Calculated properties

* Al3NPAs (space group Imm2, No. 44), at p = 5 GPa: r²SCAN-L volume 16.3 Å³ per atom
* CaHg4S3Te2 (space group R3m): r²SCAN+rVV10 volume 30.2 Å³ per atom